Relaxed structures from a DFT study of V at the coincidence interface of Ru(0001) with Ti-terminated TiN(111)

They can include metastable forms and reference structures, such as a clean host or a free molecule. Learned potentials proposed many of the starting structures, and made any amorphous part.

A periodic cell (N39Ru95Ti52V), relaxed in r2SCAN with the first 42 atoms held:
187
Lattice="10.8172 0 0 -5.4086 9.368 0 5.4086 -3.1227 22.3658" pbc="T T T"
N 11.245 -1.65 18.346
N 12.058 1.209 18.323
N 4.123 1.935 18.346
N 9.988 3.342 18.346
N 8.332 -2.351 18.398
N 14.12 -0.964 18.357
N 6.186 -0.238 18.398
N 9.146 0.509 18.357
N 7.038 2.648 18.37
N 2.091 4.081 18.357
N 4.997 4.837 18.37
N 7.913 5.509 18.37
N 0.021 6.216 18.398
Ti 4.906 -1.505 19.528
Ti 7.875 -0.608 19.528
Ti 10.822 0.037 19.503
Ti 2.873 0.724 19.503
Ti 5.772 1.468 19.542
Ti 11.661 2.865 19.503
Ti 6.649 4.332 19.535
Ti 9.567 5.004 19.542
Ti 1.758 5.74 19.528
Ti 4.608 6.523 19.542
Ti 12.869 -2.195 19.551
Ti 8.705 2.208 19.551
Ti 3.782 3.613 19.551
Ru 5.323 3.512 21.736
Ru 8.022 3.593 21.736
Ru 6.603 5.89 21.736
Ru 10.685 -1.152 21.754
Ru 13.416 -1.059 21.762
Ru 3.972 1.2 21.754
Ru 6.758 1.179 21.762
Ru 9.415 1.167 21.762
Ru 12.058 1.209 21.77
Ru 2.526 3.518 21.762
Ru 10.7 3.578 21.754
Ru 3.865 5.813 21.762
Ru 9.325 6.002 21.762
Ru 8.022 -1.197 21.864
Ru 5.342 -1.083 21.864
Ru 1.175 5.907 21.864
Ru 5.276 0.405 1.531
Ru 7.976 0.435 1.535
Ru 6.637 2.765 1.52
Ru -0.084 5.106 1.533
Ru 2.611 5.129 1.529
Ru 5.298 5.122 1.521
Ru 8.009 5.104 1.523
Ru -1.459 7.426 1.533
Ru 1.241 7.454 1.508
Ru 3.934 7.483 1.535
Ru 2.589 0.399 1.584
Ru 10.679 0.444 1.589
Ru 1.266 2.782 1.584
Ru 3.951 2.761 1.55
Ru 9.357 2.78 1.553
Ru 6.637 7.452 1.553
Ru 6.642 -0.364 3.643
Ru 5.3 1.977 3.646
Ru 7.995 1.993 3.642
Ru -1.46 4.34 3.647
Ru 3.949 4.33 3.644
Ru 6.647 4.328 3.644
Ru -2.818 6.663 3.646
Ru -0.105 6.67 3.648
Ru 2.585 6.679 3.64
Ru 5.286 6.672 3.643
Ru 1.229 -0.367 3.668
Ru 3.951 -0.376 3.655
Ru 9.33 -0.353 3.671
Ru -0.12 2.002 3.669
Ru 2.604 1.984 3.67
Ru 1.252 4.346 3.655
Ru 2.593 0.414 5.794
Ru 5.301 0.42 5.824
Ru 7.999 0.433 5.824
Ru 10.682 0.427 5.804
Ru 1.247 2.775 5.791
Ru 3.962 2.763 5.812
Ru 6.65 2.772 5.819
Ru 9.339 2.785 5.813
Ru -0.114 5.116 5.822
Ru 2.601 5.111 5.821
Ru 5.296 5.102 5.822
Ru 7.989 5.109 5.819
Ru -1.473 7.441 5.821
Ru 6.628 7.436 5.813
Ru 1.241 7.455 5.826
Ru 3.934 7.455 5.823
Ru 3.936 -0.368 7.914
V 9.347 -0.371 7.926
Ru 12.024 -0.376 7.882
Ru 2.607 1.967 7.883
Ru 5.317 1.977 7.934
Ru 8.021 2.005 7.934
Ru 10.7 2.014 7.882
Ru 1.247 4.326 7.912
Ru 3.949 4.297 7.932
Ru 9.344 4.354 7.934
Ru -0.122 6.677 7.944
Ru 2.583 6.661 7.947
Ru 5.276 6.659 7.934
Ru 7.965 6.674 7.933
Ru 6.665 -0.359 7.951
Ru 6.648 4.323 7.959
Ru 10.633 0.465 9.928
Ru 2.537 0.37 9.972
Ru 1.297 2.749 9.968
Ru 5.276 0.349 10.066
Ru 8.021 0.447 10.083
Ru 3.966 2.654 10.071
Ru 6.684 2.77 10.09
Ru 9.431 2.841 10.074
Ru -0.045 5.138 10.071
Ru 2.59 5.067 10.073
Ru 5.271 5.06 10.09
Ru 7.969 5.145 10.095
Ru -1.494 7.456 10.077
Ru 1.241 7.452 10.075
Ru 3.889 7.508 10.055
Ru 6.531 7.481 10.074
Ti 5.017 -1.428 12.331
Ti 7.887 -0.743 12.333
Ti 10.834 -0.096 12.293
Ti 2.988 0.802 12.302
Ti 5.84 1.492 12.277
Ti 8.698 2.148 12.297
Ti 0.73 2.936 12.307
Ti 3.735 3.662 12.291
Ti 6.65 4.337 12.295
Ti 9.517 5.054 12.282
Ti 1.638 5.797 12.332
Ti 4.59 6.458 12.268
Ti 7.528 7.203 12.29
N 12.522 -0.463 13.432
N 10.381 1.649 13.429
N 2.463 2.449 13.436
N 9.567 -1.211 13.472
N 4.59 0.261 13.477
N 7.464 0.947 13.484
N 5.388 3.155 13.462
N 8.301 3.83 13.465
N 0.39 4.588 13.481
N 3.312 5.323 13.487
N 6.258 6.018 13.459
N -1.642 6.731 13.488
N 1.241 7.456 13.511
Ti 12.058 1.211 14.631
Ti 11.235 -1.672 14.663
Ti 3.327 -0.95 14.665
Ti 6.224 -0.232 14.683
Ti 9.146 0.487 14.663
Ti 4.15 1.943 14.67
Ti 7.049 2.643 14.675
Ti 9.973 3.365 14.67
Ti 2.072 4.098 14.667
Ti 4.985 4.834 14.674
Ti 7.914 5.526 14.675
Ti 0.001 6.248 14.682
Ti 2.912 6.988 14.68
N 12.901 -2.156 15.909
N 4.986 -1.435 15.935
N 7.895 -0.71 15.935
N 10.815 0.008 15.896
N 2.905 0.734 15.897
N 5.807 1.455 15.922
N 8.721 2.163 15.909
N 11.64 2.889 15.897
N 3.736 3.623 15.911
N 6.649 4.333 15.916
N 9.564 5.042 15.923
N 1.661 5.777 15.936
N 4.579 6.502 15.922
Ti 6.65 -1.913 17.199
Ti 9.564 -1.188 17.166
Ti 12.485 -0.47 17.151
Ti 4.564 0.248 17.167
Ti 7.471 0.97 17.162
Ti 10.391 1.679 17.151
Ti 2.481 2.419 17.152
Ti 5.385 3.14 17.157
Ti 8.315 3.832 17.156
Ti 0.411 4.568 17.169
Ti 3.329 5.302 17.161
Ti 6.25 6.024 17.156
Ti 9.151 6.723 17.164

A periodic cell (N39Ru95Ti52V), relaxed in r2SCAN with the first 42 atoms held:
187
Lattice="10.8172 0 0 -5.4086 9.368 0 5.4086 -3.1227 22.3658" pbc="T T T"
N 11.245 -1.65 18.346
N 12.058 1.209 18.323
N 4.123 1.935 18.346
N 9.988 3.342 18.346
N 8.332 -2.351 18.398
N 14.12 -0.964 18.357
N 6.186 -0.238 18.398
N 9.146 0.509 18.357
N 7.038 2.648 18.37
N 2.091 4.081 18.357
N 4.997 4.837 18.37
N 7.913 5.509 18.37
N 0.021 6.216 18.398
Ti 4.906 -1.505 19.528
Ti 7.875 -0.608 19.528
Ti 10.822 0.037 19.503
Ti 2.873 0.724 19.503
Ti 5.772 1.468 19.542
Ti 11.661 2.865 19.503
Ti 6.649 4.332 19.535
Ti 9.567 5.004 19.542
Ti 1.758 5.74 19.528
Ti 4.608 6.523 19.542
Ti 12.869 -2.195 19.551
Ti 8.705 2.208 19.551
Ti 3.782 3.613 19.551
Ru 5.323 3.512 21.736
Ru 8.022 3.593 21.736
Ru 6.603 5.89 21.736
Ru 10.685 -1.152 21.754
Ru 13.416 -1.059 21.762
Ru 3.972 1.2 21.754
Ru 6.758 1.179 21.762
Ru 9.415 1.167 21.762
Ru 12.058 1.209 21.77
Ru 2.526 3.518 21.762
Ru 10.7 3.578 21.754
Ru 3.865 5.813 21.762
Ru 9.325 6.002 21.762
Ru 8.022 -1.197 21.864
Ru 5.342 -1.083 21.864
Ru 1.175 5.907 21.864
Ru 5.277 0.408 1.538
Ru 7.974 0.439 1.53
Ru 6.637 2.768 1.522
Ru -0.084 5.111 1.535
Ru 2.609 5.134 1.537
Ru 5.297 5.127 1.523
Ru 8.009 5.108 1.526
Ru -1.456 7.428 1.534
Ru 1.236 7.456 1.507
Ru 3.934 7.484 1.531
Ru 6.635 7.455 1.55
Ru 2.587 0.403 1.584
Ru 10.682 0.448 1.585
Ru 1.266 2.783 1.584
Ru 3.95 2.764 1.551
Ru 9.356 2.784 1.55
Ru 6.639 -0.353 3.641
Ru 5.3 1.983 3.648
Ru 7.992 1.997 3.645
Ru -1.464 4.347 3.643
Ru 3.948 4.338 3.646
Ru 6.646 4.334 3.644
Ru -2.82 6.667 3.641
Ru 2.587 6.682 3.642
Ru 5.283 6.678 3.647
Ru 1.227 -0.357 3.673
Ru 3.952 -0.368 3.65
Ru 9.331 -0.345 3.652
Ru -0.118 2.004 3.672
Ru 2.603 1.988 3.673
Ru 1.253 4.353 3.651
Ru -0.108 6.676 3.667
Ru 2.591 0.421 5.797
Ru 5.297 0.425 5.824
Ru 7.988 0.445 5.822
Ru 10.687 0.438 5.794
Ru 1.243 2.786 5.793
Ru 3.961 2.772 5.813
Ru 6.65 2.784 5.82
Ru 9.341 2.797 5.813
Ru -0.117 5.135 5.823
Ru 2.596 5.12 5.82
Ru 5.294 5.112 5.82
Ru 7.992 5.122 5.822
Ru -1.465 7.448 5.825
Ru 6.631 7.443 5.814
Ru 1.23 7.456 5.819
Ru 3.933 7.458 5.822
Ru 3.941 -0.356 7.919
Ru 12.024 -0.355 7.881
Ru 6.641 -0.343 7.946
Ru 9.34 -0.336 7.915
Ru 2.606 1.984 7.878
Ru 5.315 1.987 7.933
Ru 8.013 2.022 7.931
Ru 10.7 2.025 7.881
Ru 3.947 4.313 7.931
Ru 1.246 4.351 7.917
Ru 9.341 4.376 7.933
Ru 2.58 6.663 7.941
Ru 5.268 6.662 7.932
Ru 7.972 6.681 7.936
Ru 6.644 4.34 7.961
V -0.134 6.699 7.984
Ru 2.529 0.397 9.967
Ru 10.675 0.507 9.971
Ru 1.296 2.771 9.961
Ru 5.278 0.355 10.077
Ru 8.013 0.463 10.071
Ru 3.963 2.668 10.068
Ru 6.686 2.782 10.094
Ru 9.428 2.863 10.068
Ru 2.586 5.1 10.083
Ru 5.267 5.078 10.095
Ru -0.055 5.177 10.062
Ru 7.973 5.16 10.095
Ru -1.519 7.47 10.081
Ru 1.235 7.469 10.061
Ru 3.875 7.507 10.064
Ru 6.529 7.495 10.068
Ti 5.028 -1.444 12.322
Ti 7.888 -0.75 12.321
Ti 10.838 -0.102 12.303
Ti 2.992 0.792 12.304
Ti 5.843 1.484 12.282
Ti 8.695 2.135 12.287
Ti 0.728 2.911 12.302
Ti 3.736 3.656 12.291
Ti 6.65 4.327 12.297
Ti 9.512 5.049 12.286
Ti 1.64 5.786 12.338
Ti 4.597 6.453 12.278
Ti 7.526 7.191 12.291
N 12.525 -0.472 13.434
N 10.378 1.64 13.434
N 2.465 2.44 13.433
N 9.562 -1.217 13.474
N 4.592 0.251 13.475
N 7.467 0.939 13.485
N 5.388 3.15 13.464
N 8.303 3.821 13.464
N 0.39 4.574 13.471
N 3.314 5.317 13.489
N 6.261 6.011 13.462
N -1.641 6.723 13.487
N 1.245 7.449 13.51
Ti 12.062 1.204 14.633
Ti 11.239 -1.678 14.67
Ti 3.331 -0.958 14.663
Ti 6.226 -0.239 14.68
Ti 9.146 0.481 14.663
Ti 4.15 1.938 14.671
Ti 7.051 2.636 14.676
Ti 9.973 3.358 14.669
Ti 2.07 4.09 14.664
Ti 4.985 4.829 14.676
Ti 7.912 5.52 14.676
Ti 0.001 6.24 14.682
Ti 2.91 6.981 14.681
N 12.903 -2.16 15.91
N 4.987 -1.44 15.935
N 7.895 -0.714 15.934
N 10.815 0.004 15.897
N 2.906 0.73 15.897
N 5.808 1.45 15.921
N 8.721 2.159 15.91
N 11.64 2.885 15.897
N 3.736 3.62 15.91
N 6.65 4.329 15.917
N 9.565 5.038 15.922
N 1.661 5.772 15.935
N 4.58 6.499 15.923
Ti 6.65 -1.915 17.198
Ti 9.564 -1.19 17.167
Ti 12.485 -0.471 17.15
Ti 4.564 0.246 17.167
Ti 7.471 0.968 17.162
Ti 10.391 1.677 17.15
Ti 2.482 2.418 17.152
Ti 5.386 3.138 17.157
Ti 8.316 3.831 17.156
Ti 0.412 4.567 17.168
Ti 3.329 5.3 17.162
Ti 6.25 6.022 17.157
Ti 9.151 6.721 17.162

A periodic cell (N39Ru95Ti52V), relaxed in r2SCAN with the first 42 atoms held:
187
Lattice="10.8172 0 0 -5.4086 9.368 0 5.4086 -3.1227 22.3658" pbc="T T T"
N 11.245 -1.65 18.346
N 12.058 1.209 18.323
N 4.123 1.935 18.346
N 9.988 3.342 18.346
N 8.332 -2.351 18.398
N 14.12 -0.964 18.357
N 6.186 -0.238 18.398
N 9.146 0.509 18.357
N 7.038 2.648 18.37
N 2.091 4.081 18.357
N 4.997 4.837 18.37
N 7.913 5.509 18.37
N 0.021 6.216 18.398
Ti 4.906 -1.505 19.528
Ti 7.875 -0.608 19.528
Ti 10.822 0.037 19.503
Ti 2.873 0.724 19.503
Ti 5.772 1.468 19.542
Ti 11.661 2.865 19.503
Ti 6.649 4.332 19.535
Ti 9.567 5.004 19.542
Ti 1.758 5.74 19.528
Ti 4.608 6.523 19.542
Ti 12.869 -2.195 19.551
Ti 8.705 2.208 19.551
Ti 3.782 3.613 19.551
Ru 5.323 3.512 21.736
Ru 8.022 3.593 21.736
Ru 6.603 5.89 21.736
Ru 10.685 -1.152 21.754
Ru 13.416 -1.059 21.762
Ru 3.972 1.2 21.754
Ru 6.758 1.179 21.762
Ru 9.415 1.167 21.762
Ru 12.058 1.209 21.77
Ru 2.526 3.518 21.762
Ru 10.7 3.578 21.754
Ru 3.865 5.813 21.762
Ru 9.325 6.002 21.762
Ru 8.022 -1.197 21.864
Ru 5.342 -1.083 21.864
Ru 1.175 5.907 21.864
Ru 5.276 0.406 1.534
Ru 7.974 0.437 1.537
Ru 3.95 2.762 1.549
Ru 6.637 2.765 1.522
Ru 9.356 2.781 1.549
Ru -0.084 5.107 1.533
Ru 2.611 5.131 1.531
Ru 5.297 5.124 1.522
Ru 8.009 5.105 1.522
Ru -1.46 7.427 1.53
Ru 1.239 7.454 1.504
Ru 3.933 7.481 1.532
Ru 6.636 7.453 1.55
Ru 2.587 0.4 1.585
Ru 10.683 0.446 1.587
Ru 1.265 2.782 1.585
Ru 6.641 -0.359 3.645
Ru 5.301 1.977 3.644
Ru 7.992 1.994 3.648
Ru -1.461 4.342 3.643
Ru 3.948 4.334 3.646
Ru 6.645 4.332 3.641
Ru -2.82 6.666 3.645
Ru -0.108 6.67 3.643
Ru 2.587 6.679 3.647
Ru 5.284 6.671 3.645
Ru 1.23 -0.362 3.671
Ru 3.948 -0.373 3.652
Ru 9.33 -0.35 3.65
Ru -0.118 2.002 3.671
Ru 2.603 1.984 3.674
Ru 1.252 4.347 3.656
Ru 2.591 0.417 5.794
Ru 5.298 0.431 5.815
Ru 7.991 0.436 5.824
Ru 10.689 0.44 5.791
Ru 1.246 2.776 5.797
Ru 3.963 2.766 5.816
Ru 6.644 2.774 5.811
Ru 9.349 2.789 5.8
Ru -0.117 5.118 5.818
Ru 2.601 5.114 5.822
Ru 5.295 5.103 5.821
Ru 7.987 5.114 5.816
Ru -1.476 7.444 5.816
Ru 1.241 7.449 5.807
Ru 3.93 7.445 5.809
Ru 6.632 7.439 5.813
Ru 3.936 -0.364 7.911
Ru 6.656 -0.357 7.941
Ru 9.346 -0.35 7.912
Ru 12.025 -0.359 7.882
Ru 2.613 1.97 7.885
Ru 5.323 1.975 7.942
Ru 10.702 2.014 7.893
Ru 1.248 4.332 7.913
Ru 3.952 4.303 7.935
Ru 9.341 4.358 7.927
Ru -0.126 6.68 7.933
Ru 5.27 6.657 7.93
Ru 7.964 6.679 7.935
Ru 8.021 2.002 7.95
Ru 6.645 4.329 7.955
Ru 2.586 6.666 7.953
V 8.003 0.517 9.94
Ru 2.546 0.376 9.971
Ru 10.655 0.509 9.995
Ru 1.301 2.756 9.968
Ru 5.295 0.346 10.085
Ru 3.978 2.654 10.074
Ru 6.69 2.76 10.103
Ru 9.453 2.876 10.07
Ru 2.593 5.089 10.075
Ru 5.27 5.08 10.102
Ru 7.968 5.148 10.093
Ru -0.045 5.153 10.067
Ru 1.229 7.438 10.059
Ru -1.489 7.458 10.069
Ru 3.862 7.491 10.079
Ru 6.52 7.495 10.071
Ti 5.018 -1.428 12.329
Ti 7.889 -0.753 12.332
Ti 10.832 -0.1 12.312
Ti 2.984 0.798 12.305
Ti 5.842 1.495 12.285
Ti 8.695 2.142 12.293
Ti 0.728 2.918 12.308
Ti 3.734 3.659 12.293
Ti 6.653 4.336 12.303
Ti 9.52 5.056 12.282
Ti 1.637 5.793 12.33
Ti 4.598 6.452 12.288
Ti 7.526 7.198 12.287
N 12.523 -0.469 13.439
N 10.378 1.644 13.44
N 2.462 2.445 13.438
N 9.56 -1.216 13.479
N 4.588 0.26 13.479
N 7.464 0.943 13.486
N 5.387 3.156 13.467
N 8.305 3.826 13.465
N 0.391 4.58 13.476
N 3.312 5.32 13.489
N 6.264 6.015 13.466
N -1.641 6.729 13.488
N 1.246 7.459 13.506
Ti 12.059 1.208 14.638
Ti 11.237 -1.676 14.673
Ti 3.327 -0.954 14.665
Ti 6.226 -0.233 14.682
Ti 9.142 0.485 14.667
Ti 4.149 1.94 14.672
Ti 7.052 2.637 14.673
Ti 9.972 3.363 14.671
Ti 2.071 4.094 14.667
Ti 4.986 4.83 14.68
Ti 7.916 5.526 14.677
Ti 0.003 6.245 14.681
Ti 2.907 6.984 14.685
N 12.902 -2.158 15.912
N 4.988 -1.437 15.935
N 7.894 -0.711 15.936
N 10.814 0.006 15.899
N 2.905 0.732 15.899
N 5.808 1.453 15.922
N 8.721 2.162 15.911
N 11.64 2.888 15.898
N 3.735 3.622 15.912
N 6.651 4.331 15.916
N 9.565 5.042 15.923
N 1.66 5.775 15.936
N 4.579 6.5 15.924
Ti 6.649 -1.913 17.199
Ti 9.564 -1.188 17.168
Ti 12.485 -0.47 17.152
Ti 4.563 0.247 17.168
Ti 7.47 0.97 17.163
Ti 10.391 1.678 17.151
Ti 2.481 2.419 17.153
Ti 5.385 3.14 17.158
Ti 8.314 3.831 17.156
Ti 0.412 4.568 17.168
Ti 3.329 5.302 17.162
Ti 6.25 6.023 17.158
Ti 9.152 6.722 17.163

A slab (N39Ru95Ti52V, net moment 8.2 μB), relaxed in r2SCAN with the first 42 atoms held:
187
Lattice="10.8172 0 0 -5.4086 9.368 0 0 0 33.02" pbc="T T F"
N 9.146 0.509 12.517
N 1.241 1.209 12.483
N 4.123 1.935 12.506
N 7.038 2.648 12.53
N -0.829 3.342 12.506
N 2.091 4.081 12.517
N 4.997 4.837 12.53
N -2.904 5.509 12.53
N 5.836 7.718 12.506
N -2.106 8.404 12.517
N 0.021 6.216 12.559
N 2.923 7.017 12.559
N 0.777 9.129 12.559
Ti 0.005 0.037 13.664
Ti 2.873 0.724 13.664
Ti 5.772 1.468 13.702
Ti 8.705 2.208 13.712
Ti 0.844 2.865 13.664
Ti 3.782 3.613 13.712
Ti 6.649 4.331 13.696
Ti -1.25 5.003 13.702
Ti 1.758 5.74 13.688
Ti 4.608 6.523 13.702
Ti -3.357 7.173 13.712
Ti -0.503 7.863 13.688
Ti 2.466 8.76 13.688
Ru 1.241 1.209 15.93
Ru 3.972 1.2 15.915
Ru 6.758 1.179 15.923
Ru 9.415 1.167 15.922
Ru 2.525 3.518 15.922
Ru 5.323 3.512 15.897
Ru -0.117 3.578 15.915
Ru 8.022 3.593 15.897
Ru 3.865 5.813 15.923
Ru 6.602 5.89 15.897
Ru -1.492 6.002 15.923
Ru 5.276 8.216 15.915
Ru -2.811 8.309 15.922
Ru 1.175 5.907 16.024
Ru 2.613 8.171 16.024
Ru -0.067 8.285 16.024
Ti 10.809 0.005 6.503
Ti 2.908 0.729 6.503
Ti 5.818 1.448 6.503
Ti 8.728 2.169 6.502
Ti 0.822 2.892 6.503
Ti 3.737 3.613 6.502
Ti 6.649 4.332 6.5
Ti -1.256 5.054 6.503
Ti 1.656 5.774 6.507
Ti 4.568 6.492 6.503
Ti -3.335 7.213 6.502
Ti -0.422 7.935 6.507
Ti 2.487 8.654 6.507
N 4.569 0.247 7.622
N 7.478 0.968 7.622
N -0.425 1.689 7.617
N 2.49 2.412 7.617
N 5.4 3.132 7.618
N 8.313 3.849 7.618
N 0.41 4.572 7.622
N 3.322 5.296 7.622
N 6.236 6.013 7.618
N -1.669 6.731 7.622
N 1.241 7.454 7.625
N 4.152 8.175 7.622
N -3.75 8.894 7.617
Ti 9.142 0.491 8.828
Ti 1.241 1.209 8.821
Ti 4.154 1.928 8.83
Ti 7.062 2.649 8.828
Ti -0.838 3.372 8.829
Ti 2.078 4.093 8.828
Ti 4.987 4.816 8.828
Ti -2.917 5.53 8.828
Ti -0.003 6.252 8.837
Ti 2.905 6.977 8.836
Ti 5.816 7.695 8.829
Ti -2.088 8.41 8.828
Ti 0.822 9.133 8.837
N 10.809 0.006 10.068
N 2.907 0.728 10.069
N 5.812 1.45 10.081
N 8.722 2.166 10.074
N 0.824 2.892 10.068
N 3.738 3.619 10.074
N 6.649 4.332 10.078
N -1.254 5.047 10.081
N 1.66 5.777 10.089
N 4.573 6.498 10.081
N -3.329 7.209 10.074
N -0.421 7.93 10.089
N 2.484 8.656 10.089
Ti 4.563 0.242 11.334
Ti 7.467 0.97 11.333
Ti -0.428 1.68 11.323
Ti 2.483 2.419 11.323
Ti 5.387 3.137 11.324
Ti 8.314 3.835 11.324
Ti 0.416 4.569 11.334
Ti 3.329 5.304 11.333
Ti 6.247 6.022 11.325
Ti -1.666 6.72 11.333
Ti 4.151 8.183 11.334
Ti -3.742 8.895 11.323
Ti 1.241 7.454 11.361
Ru -0.113 2.006 18.047
Ru 2.601 1.983 18.049
Ru 6.646 4.332 18.028
Ru -4.181 9.01 18.042
Ru 5.324 1.983 18.055
Ru 8.021 2.009 18.062
Ru 1.226 4.331 18.077
Ru 3.95 4.305 18.053
Ru -1.472 4.358 18.059
Ru 2.587 6.647 18.108
Ru -2.844 6.683 18.053
Ru -0.134 6.69 18.116
Ru 5.275 6.653 18.058
Ru -1.461 9.025 18.073
Ru 1.264 9.026 18.11
Ru 3.949 9.007 18.071
Ru 1.24 1.209 20.153
Ru 3.948 1.215 20.169
Ru 6.658 1.221 20.176
Ru 9.357 1.214 20.163
Ru 2.593 3.542 20.163
Ru 5.301 3.547 20.165
Ru -0.122 3.551 20.189
Ru 7.999 3.557 20.161
Ru -1.483 5.897 20.171
Ru 1.23 5.887 20.192
Ru 3.95 5.876 20.172
Ru 6.64 5.89 20.163
Ru -2.825 8.238 20.166
Ru -0.115 8.246 20.196
Ru 2.6 8.231 20.195
Ru 5.299 8.226 20.166
Ru -0.114 1.996 22.329
Ru 2.583 1.991 22.325
Ru 5.294 1.992 22.332
Ru 8.007 1.996 22.328
Ru -1.462 4.331 22.332
Ru 1.231 4.328 22.331
Ru 3.939 4.329 22.331
Ru 6.646 4.333 22.32
Ru -2.823 6.676 22.331
Ru -0.118 6.668 22.329
Ru 2.589 6.67 22.332
Ru 5.292 6.674 22.333
Ru -4.175 9.02 22.328
Ru -1.473 9.018 22.33
Ru 1.239 9.019 22.333
Ru 3.946 9.02 22.33
Ru 1.242 1.216 24.469
Ru 3.937 1.212 24.461
Ru 6.649 1.213 24.459
Ru 9.344 1.216 24.467
Ru 2.586 3.544 24.467
Ru 7.998 3.544 24.466
V -0.117 3.552 24.52
Ru 5.294 3.554 24.469
Ru -1.462 5.894 24.466
Ru 1.228 5.894 24.47
Ru 3.944 5.894 24.467
Ru 6.643 5.894 24.466
Ru -2.821 8.236 24.47
Ru -0.117 8.232 24.463
Ru 2.591 8.234 24.473
Ru 5.294 8.234 24.469
Ru -0.116 2.012 26.491
Ru 2.597 1.989 26.509
Ru 5.296 1.995 26.508
Ru 7.991 1.988 26.512
Ru -1.448 4.319 26.49
Ru 1.217 4.322 26.492
Ru 3.953 4.325 26.509
Ru 6.635 4.325 26.508
Ru -2.816 6.688 26.508
Ru -0.117 6.683 26.509
Ru 2.588 6.684 26.507
Ru 5.296 6.673 26.518
Ru -4.159 9.01 26.508
Ru -1.467 9.017 26.507
Ru 1.241 9.016 26.506
Ru 3.931 9.012 26.508
